Calculated properties

Within ωB97M-V//ωB97X-D3(BJ), the gas-phase dissociative electron attachment e⁻ + SnH(NMe2) → Sn(NMe2)⁻ + H (remark: not checked against measurements) is found to have a thermochemical threshold energy at 0 K of 2.10 eV.

Within PBE0-D3(BJ)//ωB97X-D3(BJ), electron-impact ion-pair formation from gas-phase Rh(SiH<sub>3</sub>) giving Rh⁺ + SiH<sub>3</sub>⁻ (remark: not checked against measurements; an atom's spin-orbit lowering may be too small) is found to have a thermochemical threshold energy at 0 K of 9.00 eV.

dissociative electron attachment to gas-phase PbF producing Pb⁻ and F was studied in ωB97M-V//ωB97X-D3(BJ) (remark: not checked against measurements), where its thermochemical threshold energy at 0 K equals 3.71 eV.

Within B2GP-PLYP-D3(BJ)//ωB97X-D3(BJ), the gas-phase dissociative ionization e⁻ + Sr(OH)2 → Sr(OH)⁺ + OH + 2 e⁻ (remark: not checked against measurements) is found to have a thermochemical threshold energy at 0 K of 9.52 eV.

the electron-induced cleavage of a free Nb(SiH<sub>3</sub>)Cl<sub>4</sub> molecule into neutral NbCl<sub>4</sub>, the SiH<sub>3</sub>⁺ fragment ion and 2 outgoing electrons was studied in PBE0-D3(BJ)//ωB97X-D3(BJ) (remark: not checked against measurements), where its thermochemical threshold energy at 0 K equals 9.61 eV.

Within CCSD(T)//ωB97X-D3(BJ), the gas-phase dissociative ionization e⁻ + BMe(NH3) → B(NH3) + CH3⁺ + 2 e⁻ (remark: not checked against measurements) is found to have a thermochemical threshold energy at 0 K of 13.48 eV.

Within B2GP-PLYP-D3(BJ)//ωB97X-D3(BJ), the gas-phase dissociative ionization e⁻ + TiCp(OH)3 → TiCp(OH)2⁺ + OH + 2 e⁻ (remark: not checked against measurements) is found to have a thermochemical threshold energy at 0 K of 10.69 eV.

the gas-phase ion-pair formation e⁻ + Ga(allyl) → Ga⁺ + allyl⁻ + e⁻ was studied in ωB97M-V//ωB97X-D3(BJ) (remark: not checked against measurements), where its thermochemical threshold energy at 0 K equals 7.68 eV.

Within r2SCAN-D4//ωB97X-D3(BJ), the gas-phase ion-pair formation e⁻ + InMe2(hfac) → InMe(hfac)⁺ + CH3⁻ + e⁻ (hfac: hexafluoroacetylacetonato) (remark: not checked against measurements) is found to have a thermochemical threshold energy at 0 K of 9.43 eV.

the gas-phase ion-pair formation e⁻ + CClI2 → CClI⁺ + I⁻ + e⁻ was studied in ωB97M-V//ωB97X-D3(BJ) (remark: not checked against measurements), where its thermochemical threshold energy at 0 K equals 7.38 eV.

Within r2SCAN-D4//ωB97X-D3(BJ), the dissociative (e,2e) reaction of gas-phase RhI<sub>4</sub> leading to neutral RhI<sub>3</sub> and the I⁺ ion (remark: not checked against measurements; includes a large, rough spin-orbit shift; a ground state's spin is unsure) is found to have a thermochemical threshold energy at 0 K of 12.18 eV.

Within B2GP-PLYP-D3(BJ)//ωB97X-D3(BJ), the gas-phase dissociative ionization e⁻ + InMe3(C2H4) → InMe2(C2H4)⁺ + CH3 + 2 e⁻ (remark: not checked against measurements) is found to have a thermochemical threshold energy at 0 K of 8.05 eV.

Within ωB97M-V//ωB97X-D3(BJ), the gas-phase dissociative electron attachment e⁻ + LaCl2I → LaCl2⁻ + I (remark: not checked against measurements; includes a large, rough spin-orbit shift) is found to have a thermochemical threshold energy at 0 K of 2.58 eV.

Within ωB97M-V//ωB97X-D3(BJ), the gas-phase ion-pair formation e⁻ + Hmmp → CH3OCH2C(CH3)2⁺ + OH⁻ + e⁻ (parent molecule: 1-methoxy-2-methyl-2-propanol) (remark: not checked against measurements) is found to have a thermochemical threshold energy at 0 K of 8.94 eV.

Within B2GP-PLYP-D3(BJ)//ωB97X-D3(BJ), the gas-phase dissociative electron attachment e⁻ + SiMe(OMe) → SiMe + OCH3⁻ (remark: not checked against measurements) is found to have a thermochemical threshold energy at 0 K of 3.22 eV.

the gas-phase electron-impact dissociative ionization e + PdOBr → PdBr⁺ + O + 2e was studied in ωB97M-V//ωB97X-D3(BJ) (remark: not checked against measurements; unsure, as CCSD(T) disagrees), where its thermochemical threshold energy at 0 K equals 11.41 eV.

the gas-phase ion-pair formation e⁻ + GeMe(NMe2) → GeMe⁺ + NMe2⁻ + e⁻ was studied in CCSD(T)//ωB97X-D3(BJ) (remark: not checked against measurements), where its thermochemical threshold energy at 0 K equals 9.89 eV.

the gas-phase dissociative electron attachment e⁻ + AlMe2(tBu) → AlMe2⁻ + tBu was studied in B2GP-PLYP-D3(BJ)//ωB97X-D3(BJ) (remark: not checked against measurements), where its thermochemical threshold energy at 0 K equals 2.10 eV.

the gas-phase dissociative electron attachment e⁻ + GaMe2(SMe) → GaMe2⁻ + SMe was studied in ωB97M-V//ωB97X-D3(BJ) (remark: not checked against measurements), where its thermochemical threshold energy at 0 K equals 2.58 eV.

Within ωB97M-V//ωB97X-D3(BJ), the gas-phase dissociative electron attachment e⁻ + Zr(MeCp)2Me → Zr(MeCp)Me⁻ + MeCp (remark: not checked against measurements; a ground state's spin is unsure) is found to have a thermochemical threshold energy at 0 K of 4.42 eV.

Within r2SCAN-D4//ωB97X-D3(BJ), the gas-phase electron-impact dissociative ionization e + HNSi → SiN⁺ + H + 2e (parent molecule: iminosilylene) (remark: not checked against measurements) is found to have a thermochemical threshold energy at 0 K of 15.43 eV.

Within r2SCAN-D4//ωB97X-D3(BJ), gas-phase formation of the bare In⁺ ion via e⁻ + In(NCO) → In⁺ + NCO + 2e⁻ (remark: not checked against measurements) is found to have a thermochemical threshold energy at 0 K of 10.01 eV.

Within PBE0-D3(BJ)//ωB97X-D3(BJ), the gas-phase ion-pair formation e⁻ + BCl3(SMe2) → BCl3⁻ + Me2S⁺ + e⁻ (remark: not checked against measurements) is found to have a thermochemical threshold energy at 0 K of 8.60 eV.

Within B2GP-PLYP-D3(BJ)//ωB97X-D3(BJ), the gas-phase dissociative ionization e⁻ + Se(OH)(OiPr) → Se(OiPr) + OH⁺ + 2 e⁻ (remark: not checked against measurements) is found to have a thermochemical threshold energy at 0 K of 15.71 eV.

the gas-phase ion-pair formation e⁻ + AsHEt → AsEt⁺ + H⁻ + e⁻ was studied in ωB97M-V//ωB97X-D3(BJ) (remark: not checked against measurements), where its thermochemical threshold energy at 0 K equals 10.48 eV.

Within ωB97M-V//ωB97X-D3(BJ), the gas-phase dissociative electron attachment e⁻ + GaMe2(OEt) → GaMe2⁻ + OEt (remark: not checked against measurements; a structure keeps a stray imaginary mode) is found to have a thermochemical threshold energy at 0 K of 3.03 eV.

Within PBE0-D3(BJ)//ωB97X-D3(BJ), the gas-phase dissociative electron attachment e⁻ + GaH2(SiMe3) → GaH2 + SiMe3⁻ (remark: not checked against measurements) is found to have a thermochemical threshold energy at 0 K of 2.14 eV.

Within r2SCAN-D4//ωB97X-D3(BJ), the gas-phase electron-impact dissociative ionization e + CHFCl → CFCl⁺ + H + 2e (remark: not checked against measurements) is found to have a thermochemical threshold energy at 0 K of 13.23 eV.

the gas-phase dissociative ionization e⁻ + SnH3Ph → SnH2Ph + H⁺ + 2 e⁻ was studied in ωB97M-V//ωB97X-D3(BJ) (remark: not checked against measurements), where its thermochemical threshold energy at 0 K equals 16.63 eV.

the gas-phase dissociative ionization e⁻ + IrF3Cl → IrF2Cl + F⁺ + 2 e⁻ was studied in B2GP-PLYP-D3(BJ)//ωB97X-D3(BJ) (remark: not checked against measurements), where its thermochemical threshold energy at 0 K equals 20.79 eV.

the gas-phase dissociative ionization e⁻ + BH3(NHMe2) → BH2(NHMe2)⁺ + H + 2 e⁻ was studied in B2GP-PLYP-D3(BJ)//ωB97X-D3(BJ) (remark: not checked against measurements), where its thermochemical threshold energy at 0 K equals 9.42 eV.

the gas-phase ion-pair formation e⁻ + In(NEtMe)2 → In(NEtMe)⁻ + NEtMe⁺ (rearranged) + e⁻ was studied in B2GP-PLYP-D3(BJ)//ωB97X-D3(BJ) (remark: not checked against measurements), where its thermochemical threshold energy at 0 K equals 5.72 eV.